First-principles data

Q: What does LAK on r2SCAN geometries give for R3m InGaZnO4 with Ge substituted for 4% of the Zn atoms (4.9×10²⁰ cm⁻³) (gallium and zinc occupying different crystal layers, neutral dopant superlattice, r2SCAN cell parameters of the undoped host, SOC excluded) (remark: the same calculation in HSE06 missed its lab check)?
A: The ε_F − ε_v is 3.040 eV, the absorption-edge blueshift is 1.072 eV, the optical effective mass of the conduction electrons is 0.399 m₀ and the unscreened Drude plasma energy is 1.84 eV.

Task: estimate the B3LYP-D4/C-PCM result for the first transition state in the aqueous cleavage of the Si-N bond of Si(NHSiH3)2(NH2)-NHSiH3 (a cluster model of silicon nitride) by HO2⁻ (keeping its O-O bond) (3 further explicit waters, etchant at 1 mol/L, associative path; at this point: Si-O forms).
Answer: d(Si–N) for the bond to the leaving group 1.721 Å, magnitude of the unstable-mode frequency 112 1/cm, internuclear distance of the nascent Si–O bond 2.465 Å and attack angle relative to the bond to the leaving group 76 deg

Task: estimate the rev-vdW-DF2//r2SCAN+rVV10 result for the reaction H2O(g) → O(surface) + H2(g) on O-covered Ir(100) at a coverage of 20.4 O atoms/nm², starting from the clean surface (cell area 1.18 nm²) (remark: r2SCAN+rVV10 missed its lab check; a rebuilt layer, which a real surface needn't reach; r2SCAN+rVV10's magnetism here may be an artefact; this coverage is unstable against its neighbours, or a lower structure was missed).
Answer: mean reaction energy between zero coverage and this coverage 1.09 eV

Task: estimate the ωB97X-D3(BJ) result for the reactant complex of the gas-phase addition Mo((CH3)3CN)2(N(CH3)2)2 + CH3OH → Mo((CH3)3CNH)((CH3)3CN)(N(CH3)2)2(CH3O) (singlet).
Answer: ΔS(298 K, 1 bar) relative to separated reactants -162.1 J/(mol K) and sum of Hirshfeld atomic charges Σq over the fragment from reactant 1 0.05 e